Calculated properties

Formula	Symmetry	System	Method	Remark	Result
wurtzite AlN	-	defect pair of substitutional Ge on the Al site and substitutional C on the N site (GeAl–CN), charge +1, spin 1/2, about Cs symmetry, nucleus: Al with 4 N at 1.88 to 1.93 Å, 4.81 Å from the atom with the most spin	PBEsol on HSE06 geometries	-	²⁷Al quadrupolar coupling constant 4.49 MHz; Voronoi spin population of the atom 0.006 electrons
alpha-Al2O3	R-3c	Mg on Al's site next to N on O's site, charge -1, spin 1/2, about C1 symmetry, nucleus: Al with 5 O at 1.88 to 1.97 Å and 1 N at 1.96 Å, 1.96 Å from the atom with the most spin	DD-PBE0 on HSE06 geometries	-	²⁷Al quadrupolar coupling constant -5.03 MHz; Voronoi spin population of the atom 0.001 electrons
α-quartz GeO2	P3121	defect pair of interstitial H and substitutional Al on the Ge site (H_i–Al_Ge), charge +1, spin 1/2, about C1 symmetry, nucleus: Al with 4 O at 1.69 to 1.82 Å, part of the defect, 1.82 Å from the atom with the most spin	HSE	HSE06, which gave the structure, may spread the hole too far	²⁷Al quadrupolar coupling constant -15.9 MHz; asymmetry parameter of the electric-field-gradient (EFG) tensor 0.23; Voronoi spin population of the atom -0.014 electrons; spin-up minus spin-down s occupation in the atom's PAW sphere -0.003 electrons; Np↑ − Np↓ in the atom's PAW sphere -0.008 electrons; integrated d spin density inside the atomic PAW sphere -0.003 electrons